Task: estimate the rev-vdW-DF2 result for AlH(CH3)(ads) on NiAl(110) with Al/Ni termination.
Answer: minimum adsorbate–surface Al–Ni distance 2.35 Å, shortest Al_ads–Al_surf distance 2.83 Å, minimum adsorbate–surface H–Ni distance 1.55 Å, r(Al–C) within the adsorbate 1.96 Å, r(C–H) within the adsorbate 1.10 Å and r(Al–H) within the adsorbate 1.87 Å

Task: estimate the HSE result for a Sn_Zn center in zinc blende ZnS (total magnetization (μB): 1 for q = +1, 0 for q = 0) (remark: such barriers missed their lab check, and real ones can be far lower).
Answer: height of the crossing point above the initial-state minimum in the configuration coordinate diagram, electron capture at q = +1 0.88 eV, nonradiative electron capture barrier in the Marcus approximation, charge state +1 before capture 0.34 eV, hole capture barrier Eb (classical, CCD, initial charge state q = 0) 0.78 eV and hole capture barrier from Marcus theory (initial charge state 0) 0.59 eV

Task: estimate the scalar-relativistic ωB97M-V result for the Ga–As pair (neutral atoms, isolated) (state: lowest found, energy reference: free atoms) (remark: not checked against measurements).
Answer: potential energy of interaction with the atoms 2 Å apart -0.903 eV and potential energy of interaction with the atoms 2.2 Å apart -1.618 eV

Q: What does HSE06-D3(BJ)//r2SCAN+rVV10 give for the etch step (*Si)2SiF2 + HF(g) + HF(g) → (*Si)SiF3 + *SiH + HF(g) (HF breaking the Si-Si back bond, with a second HF as the proton's relay; once the site has reacted with 1 HF) on Si(111) whose top-layer Si atoms each carry one H (1.15 nm² supercell) (remark: r2SCAN+rVV10 missed its lab check on barriers)?
A: The activation energy from the adsorbed state is 1.60 eV, the energy of the transition state relative to the isolated reactants is 0.93 eV and the barrier for the reverse step, starting from the adsorbed products is 2.18 eV.